{"compound": "monoclinic CdZn2Mg2Se4Te", "space_group": "Cm", "method": "HSE06", "remark": "doubtful: it includes the strain energy of another functional's geometry", "energy of mixing from Mg2Zn3Se4Te and Mg2Cd3Se4Te in the R3m structure [meV/atom]": 4.172}
{"compound": "trigonal Al2Cu3Pd4", "space_group": "P-3m1", "method": "r2SCAN+SOC", "density of states within about 0.2 eV of the Fermi level [states/eV per atom]": 0.199}